PbSnMgTe3 [C2] | r2SCAN | onset of strong absorption (10 per μm): 1.342 eV | reflectance at 589 nm: 56.52 % | refractive index at 589 nm: 5.542 | extinction coefficient at 589 nm: 2.861 | refractive index at 193 nm: 1.411 | extinction coefficient at 193 nm: 1.971
lutetium niobium vanadium oxide (Lu2NbVO8) [C2], under 4.5 GPa | r2SCAN | onset of strong absorption (10 per μm): 3.415 eV | reflectance at 589 nm: 17.61 % | refractive index at 589 nm: 2.446 | extinction coefficient at 589 nm: 0.000 | refractive index at 193 nm: 2.305 | extinction coefficient at 193 nm: 1.088
scheelite-type O4SiZr | DD-r²SCANH | onset of strong absorption (10 per μm): 7.043 eV | reflectance at 589 nm: 9.859 % | refractive index at 589 nm: 1.915 | extinction coefficient at 589 nm: 0.000 | refractive index at 193 nm: 2.231 | extinction coefficient at 193 nm: 0.000; vs measured: O4SiZr (zircon, I41/amd): refractive index = 1.926 (at 589 nm, natural mineral)
barium aluminum hafnium oxide (BaAl2HfO6) [R-3] | HSE06 | onset of strong absorption (10 per μm): 6.925 eV | reflectance at 589 nm: 7.315 % | refractive index at 589 nm: 1.742 | extinction coefficient at 589 nm: 0.000 | refractive index at 193 nm: 2.034 | extinction coefficient at 193 nm: 0.096
ZrSnSi2O8 [I-4], +3% biaxial strain in the (001) plane, other dimensions held | PBEsol | onset of strong absorption (10 per μm): 3.167 eV | reflectance at 589 nm: 16.25 % | refractive index at 589 nm: 2.350 | extinction coefficient at 589 nm: 0.000 | refractive index at 193 nm: 2.501 | extinction coefficient at 193 nm: 0.921
lanthanum indium bismuth selenide (LaIn2BiSe4) [P2/m], (010) plane strained biaxially by +2.4% | r2SCAN | onset of strong absorption (10 per μm): 1.653 eV | reflectance at 589 nm: 43.79 % | refractive index at 193 nm: 0.831 | extinction coefficient at 193 nm: 1.810
lithium nitride (Li3N) [Pm-3m] | WC | onset of strong absorption (10 per μm): 2.335 eV | reflectance at 589 nm: 24.17 % | refractive index at 589 nm: 2.880 | extinction coefficient at 589 nm: 0.372 | refractive index at 193 nm: 0.583 | extinction coefficient at 193 nm: 0.947; vs measured: Li3N (P6/mmm): refractive index = 2.12 (at 589 nm)
BCuSSe [Cc], (100) plane strained biaxially by -0.8% | sX-LDA | onset of strong absorption (10 per μm): 3.565 eV | reflectance at 589 nm: 24.39 % | refractive index at 589 nm: 2.951 | extinction coefficient at 589 nm: 0.000 | refractive index at 193 nm: 2.167 | extinction coefficient at 193 nm: 1.395
yttrium indium copper telluride (YInCu2Te4) [P2/m] | HSE06 | onset of strong absorption (10 per μm): 1.740 eV | reflectance at 589 nm: 36.80 % | refractive index at 589 nm: 3.905 | extinction coefficient at 589 nm: 0.810 | refractive index at 193 nm: 1.660 | extinction coefficient at 193 nm: 2.203
PtS3Se3Zr2 [R3] | B3LYP | onset of strong absorption (10 per μm): 2.364 eV | reflectance at 589 nm: 34.39 % | refractive index at 589 nm: 3.836 | extinction coefficient at 589 nm: 0.002 | refractive index at 193 nm: 2.075 | extinction coefficient at 193 nm: 1.791
Bi2ClLaO4 [P4/mmm], (001) plane strained biaxially by +1% | HSE06 | onset of strong absorption (10 per μm): 4.022 eV | reflectance at 589 nm: 15.65 % | refractive index at 589 nm: 2.309 | extinction coefficient at 589 nm: 0.000 | refractive index at 193 nm: 2.761 | extinction coefficient at 193 nm: 1.295
Cs2MgSe3SiTe [Cm] | AK13 | onset of strong absorption (10 per μm): 3.930 eV | reflectance at 589 nm: 12.77 % | refractive index at 589 nm: 2.112 | extinction coefficient at 589 nm: 0.000 | refractive index at 193 nm: 2.632 | extinction coefficient at 193 nm: 1.341
beryllium zinc sulfide (BeZn6S7) [R3m] | HSE06 | onset of strong absorption (10 per μm): 4.827 eV | reflectance at 589 nm: 16.14 % | refractive index at 589 nm: 2.343 | extinction coefficient at 589 nm: 0.000 | refractive index at 193 nm: 3.187 | extinction coefficient at 193 nm: 0.867
As2Ca3MgN2Zn2 [Pm] | DD-r²SCANH | onset of strong absorption (10 per μm): 2.739 eV | reflectance at 589 nm: 27.48 % | refractive index at 589 nm: 3.201 | extinction coefficient at 589 nm: 0.095 | refractive index at 193 nm: 1.639 | extinction coefficient at 193 nm: 1.794
AtO4Y3 [P4/mmm] | HSE06 | onset of strong absorption (10 per μm): 4.023 eV | reflectance at 589 nm: 13.20 % | refractive index at 589 nm: 2.142 | extinction coefficient at 589 nm: 0.000 | refractive index at 193 nm: 2.519 | extinction coefficient at 193 nm: 0.876
Al5As5InSb [P3m1], under 2 GPa | PBE0 | onset of strong absorption (10 per μm): 3.725 eV | reflectance at 589 nm: 25.15 % | refractive index at 589 nm: 3.012 | extinction coefficient at 589 nm: 0.002 | refractive index at 193 nm: 2.164 | extinction coefficient at 193 nm: 2.953